Calculated properties

Within PBEsol, a neutral Cs vacancy defect in IrCsS₂ [P6₃/mmc] (32-atom supercell, elemental reference states) is found to have a formation energy of 1.44 eV.